{"formula": "Bi2MgO4", "sg": "#12", "case": "at 3 GPa", "xc": "r²SCAN0+SOC", "calculated energy gap [eV]": 3.85}